Simulation summary

At the PBEsol level, Sr2Zn4GeSi3 [P-4m2] shows a density of states within about 0.4 eV of the Fermi level of 0.196 states/eV per atom.
At the r2SCAN+rVV10 level, Mo1 S3 Se1 Sn1 [#12] shows a density of states within about 0.4 eV of the Fermi level of 0.409 states/eV per atom.
According to AM05, the neutral point defect Va_Ir (next to 7 Hf and 4 Ir) in Hf6 Ir5 Rh1 [#2] (supercell of 24 atoms) has a density of states within about 0.4 eV of the Fermi level of 0.506 states/eV per atom.
At the r2SCAN+rVV10 level, Ni2 Pt1 Zn3 Zr3 [#157] shows a density of states within about 0.4 eV of the Fermi level of 0.655 states/eV per atom.
According to r2SCAN, the neutral point defect Va_B in B1 Pd6 Y2 [#225] (supercell of 36 atoms) has a density of states within about 0.4 eV of the Fermi level of 0.269 states/eV per atom.
According to r2SCAN+rVV10, the point defect Ga_Ta (site 1 of 3) in 4H(a)-tantalum diselenide (dopant: Ga, 25%) has a density of states within about 0.4 eV of the Fermi level of 0.622 states/eV per atom.
At the PBEsol level, Al1 Cd2 Mg3 Sc2 [#71] shows a density of states within about 0.4 eV of the Fermi level of 0.490 states/eV per atom.
At the LDA level, Ag5 Hf1 [#123] shows a density of states within about 0.4 eV of the Fermi level of 0.506 states/eV per atom.
At the r2SCAN level, a neutral Hf vacancy in LaHfRh2 [P4/mmm] (32-atom cell) shows a density of states within about 0.4 eV of the Fermi level of 0.681 states/eV per atom.
At the HSE06 level, the neutral point defect Hf_Ni in Hf1 Ni4 Pt1 [#216] (supercell of 24 atoms) shows a density of states within about 0.4 eV of the Fermi level of 0.469 states/eV per atom.
At the r2SCAN level, Fe substituting for Cu in MgCu4In [F-43m] (1 in 16) shows a density of states within about 0.4 eV of the Fermi level of 0.406 states/eV per atom, a spin polarisation near the Fermi level of -4.88 %, a net spin moment of the cell of 2.833 μB and a largest spin moment on one atom of 2.977 μB.
At the TM level, the point defect Pt_Pd (12-fold site) in Ag1 Pd5 Si1 [#123] (1-in-20 replacement) shows a density of states within about 0.4 eV of the Fermi level of 0.585 states/eV per atom.
At the HSE06 level, the point defect As_S (next to 1 Hf and 2 Zr) in a sheet of Hf1 S6 Ta1 Zr1 (1-in-18 replacement) (remark: doubtful) shows a density of states within about 0.4 eV of the Fermi level of 0.186 states/eV per atom.
According to r2SCAN+SOC, the point defect Ga_Al in Al1 Au1 Nb1 [#187] (1-in-12 replacement) has a density of states within about 0.4 eV of the Fermi level of 0.582 states/eV per atom.
At the r2SCAN+SOC level, the point defect Pt_Pd in P1 Pd1 Sc1 [#157] (1-in-9 replacement) (remark: doubtful: the average over energy may be far from the value at the Fermi level itself, and can even change the other way) shows a density of states within about 0.4 eV of the Fermi level of 0.212 states/eV per atom.
According to r2SCAN+SOC, the point defect Cu_Mg (next to 9 In and 3 Mg) in In3 Mg4 [#176] (1-in-16 replacement) has a density of states within about 0.4 eV of the Fermi level of 0.367 states/eV per atom.
At the r2SCAN-L level, α′-Ag₃In [#221] (remark: doubtful) shows a density of states within about 0.4 eV of the Fermi level of 0.326 states/eV per atom.
According to r2SCAN, a neutral Mn vacancy in MgMnRh2 [P4/mmm] (32-atom cell) has a density of states within about 0.4 eV of the Fermi level of 0.685 states/eV per atom, a spin polarisation near the Fermi level of 2.71 %, a net spin moment of the cell of 4.132 μB and a largest spin moment on one atom of 3.960 μB.
According to PBEsol, the neutral point defect Va_V (site 2 of 7) in Co1 V15 [#65] (supercell of 32 atoms) has a density of states within about 0.4 eV of the Fermi level of 1.456 states/eV per atom.
At the r2SCAN level, Sn substituting for Co in L12 TaCo3 [Pm-3m] (1 in 24) shows a density of states within about 0.4 eV of the Fermi level of 0.749 states/eV per atom.
At the HSE06 level, the point defect Co_Al in Al12 Mn1 [#204] (dopant: Co, 8.33%) shows a density of states within about 0.4 eV of the Fermi level of 0.320 states/eV per atom.
According to r2SCAN, V2Co2RhPt [Pm] has a density of states within about 0.4 eV of the Fermi level of 0.986 states/eV per atom and an energy of mixing from V2Rh3Pt and V2Co3Pt in the Cmmm structure of 5.359 meV/atom.
At the SG4 level, a neutral H interstitial in Ba3Mg2Al7 [C2/m] (36-atom cell) shows a density of states within about 0.4 eV of the Fermi level of 0.445 states/eV per atom.
According to BEEF-vdW, the point defect Si_C in C1 Te2 Y4 [#2] (1-in-5 replacement) has a density of states within about 0.4 eV of the Fermi level of 0.662 states/eV per atom.